CVMo (P2/m, no. 10) | hybrid DFT (HSE06) | calculated electronic band gap: 0.00 eV [experiment: CVMo (hexagonal): band gap = 0 eV (a metal, no gap)]
InGaB2Sb4 (Amm2, no. 38) | hybrid DFT (HSE06) (remark: without LO-TO splitting) | maximum zone-center phonon frequency (no LO-TO splitting): 530 cm^-1